Calculations on the reaction TaH3Cp2(g) + 2 SiCl4(g) + 25/6 H2(g) → TaSi2(s) + 10/3 CH3CCH(g) + 8 HCl(g) with optB88-vdW//rev-vdW-DF2 (remark: this method missed its lab check, putting depositions too far uphill) yield an E_elec(products) − E_elec(reactants) of 10.20 eV, a reaction free energy at 200 °C with each gas at 1 bar of 6.49 eV, a reaction free energy at 300 °C with each gas at 1 bar of 5.72 eV and a reaction free energy at 400 °C with each gas at 1 bar of 4.95 eV.

Calculations on the reaction Ni(dmap)2(g) + 2 SiH3N(CH3)2(g) → NiSi2(s) + Hdmap(g) + CH3N(CH3)CH2C(CH3)O(g) + 2 HN(CH3)2(g) + 2 H2(g) (Hdmap: 1-dimethylamino-2-propanol, dmap: 1-dimethylamino-2-propoxide) with RPBE//rev-vdW-DF2 (remark: this method missed its lab check, putting depositions too far uphill) yield an E_elec(products) − E_elec(reactants) of -1.41 eV, a reaction free energy at 200 °C with each gas at 1 bar of -3.62 eV, a reaction free energy at 300 °C with each gas at 1 bar of -4.07 eV and a reaction free energy at 400 °C with each gas at 1 bar of -4.52 eV.

With r2SCAN+rVV10//rev-vdW-DF2, we obtain for the reaction Ru(EtCp)(dmpd)(g) + 38/3 O3(g) → Ru(s) + 14 CO2(g) + 10 H2O(g) (dmpd: 2,4-dimethylpentadienyl) (remark: this method missed its lab check, putting depositions too far uphill) an E_elec(products) − E_elec(reactants) of -100.50 eV, a reaction free energy at 200 °C with each gas at 1 bar of -106.93 eV, a reaction free energy at 300 °C with each gas at 1 bar of -108.38 eV and a reaction free energy at 400 °C with each gas at 1 bar of -109.80 eV.

Calculations on the reaction Cu(P(CH3)3)Cp(g) + 1/2 O2(g) + NH3(g) → Cu(s) + CpH(g) + P(CH3)3(g) + 1/2 N2(g) + H2O(g) with rev-vdW-DF2 (remark: this method missed its lab check, putting depositions too far uphill) yield an E_elec(products) − E_elec(reactants) of -1.94 eV, a reaction free energy at 200 °C with each gas at 1 bar of -2.66 eV, a reaction free energy at 300 °C with each gas at 1 bar of -2.78 eV and a reaction free energy at 400 °C with each gas at 1 bar of -2.91 eV.

With RPBE//rev-vdW-DF2, we obtain for the reaction 1/2 [ScBr3]2(g) + 4 SiHCl3(g) → ScSi(s) + 3 SiBrCl3(g) + 1/2 H2(g) + 3 HCl(g) (remark: this method missed its lab check, putting depositions too far uphill) an E_elec(products) − E_elec(reactants) of 4.00 eV, a reaction free energy at 200 °C with each gas at 1 bar of 2.90 eV, a reaction free energy at 300 °C with each gas at 1 bar of 2.68 eV and a reaction free energy at 400 °C with each gas at 1 bar of 2.47 eV.

Calculations on the reaction 5 MoH2Cp2(g) + 3 SiCl4(g) + 28/3 H2(g) → Mo5Si3(s) + 50/3 CH3CCH(g) + 12 HCl(g) with RPBE//rev-vdW-DF2 (remark: this method missed its lab check, putting depositions too far uphill) yield an E_elec(products) − E_elec(reactants) of 22.37 eV, a reaction free energy at 200 °C with each gas at 1 bar of 10.93 eV, a reaction free energy at 300 °C with each gas at 1 bar of 8.50 eV and a reaction free energy at 400 °C with each gas at 1 bar of 6.10 eV.

With r2SCAN+rVV10//rev-vdW-DF2, we obtain for the reaction Ti(N(CH3)2)4(g) + 3 AlH3(N(CH3)3)(g) → Al3Ti(s) + 3 N(CH3)3(g) + 4 CH3NCH2(g) + 13/2 H2(g) (remark: this method missed its lab check, putting depositions too far uphill) an E_elec(products) − E_elec(reactants) of 5.62 eV, a reaction free energy at 200 °C with each gas at 1 bar of -1.08 eV, a reaction free energy at 300 °C with each gas at 1 bar of -2.29 eV and a reaction free energy at 400 °C with each gas at 1 bar of -3.52 eV.

Calculations on the reaction WF6(g) + 3/2 CH3OH(g) → W(s) + 3/2 CO(g) + 6 HF(g) with optB88-vdW//rev-vdW-DF2 (remark: this method missed its lab check, putting depositions too far uphill) yield an E_elec(products) − E_elec(reactants) of 5.46 eV, a reaction free energy at 200 °C with each gas at 1 bar of 1.81 eV, a reaction free energy at 300 °C with each gas at 1 bar of 1.12 eV and a reaction free energy at 400 °C with each gas at 1 bar of 0.42 eV.

With RPBE//rev-vdW-DF2, we obtain for the reaction CoCp2(g) + 1/3 (CH3)2NNH2(g) → Co(s) + 2 CpH(g) + 2/3 HCN(g) (remark: this method missed its lab check, putting depositions too far uphill) an E_elec(products) − E_elec(reactants) of 0.27 eV, a reaction free energy at 200 °C with each gas at 1 bar of -0.85 eV, a reaction free energy at 300 °C with each gas at 1 bar of -1.06 eV and a reaction free energy at 400 °C with each gas at 1 bar of -1.26 eV.

With rev-vdW-DF2, we obtain for the deposition reaction Ni(CH2CHCH2)2 + 7 H2 → Ni + 6 CH4 (solid Ni, all other species gaseous) (remark: this method missed its lab check, putting depositions too far uphill) an E_elec(products) − E_elec(reactants) of -7.31 eV, a reaction free energy at 200 °C with each gas at 1 bar of -5.28 eV, a reaction free energy at 300 °C with each gas at 1 bar of -5.08 eV and a reaction free energy at 400 °C with each gas at 1 bar of -4.85 eV.

With optB88-vdW//rev-vdW-DF2, we obtain for the reaction Ir(CH2CHCH2)(CO)3(g) + 17/4 O2(g) → Ir(s) + 3 CO2(g) + 3 CO(g) + 5/2 H2O(g) (remark: this method missed its lab check, putting depositions too far uphill) an E_elec(products) − E_elec(reactants) of -16.15 eV, a reaction free energy at 200 °C with each gas at 1 bar of -18.19 eV, a reaction free energy at 300 °C with each gas at 1 bar of -18.61 eV and a reaction free energy at 400 °C with each gas at 1 bar of -19.02 eV.

With RPBE//rev-vdW-DF2, we obtain for the reaction Ni(iPr-dad)2(g) + 15/2 AlI3(g) → NiAl(s) + 13/2 AlI(g) + 6 C2H2(g) + 4 HCN(g) + 16 HI(g) (iPr-dad: 1,4-diisopropyl-1,4-diazabutadiene) (remark: this method missed its lab check, putting depositions too far uphill) an E_elec(products) − E_elec(reactants) of 41.97 eV, a reaction free energy at 200 °C with each gas at 1 bar of 21.49 eV, a reaction free energy at 300 °C with each gas at 1 bar of 17.89 eV and a reaction free energy at 400 °C with each gas at 1 bar of 14.27 eV.